DFT results

Within WC, InNiAu2 (I-4m2, no. 119) (on the lattice of Au2AgIn) is found to have a N(E) within ~0.2 eV of E_F of 0.511 states/eV per atom, an avg. Fermi velocity v_F of 6.326 10⁵ m/s and a largest local magnetic moment (spin contribution) of 0.000 Bohr magnetons.

Within optPBE-vdW, IrRh3 (I4/mmm) is found to have a N(E) within ~0.2 eV of E_F of 1.271 states/eV per atom and an avg. Fermi velocity v_F of 4.737 10⁵ m/s.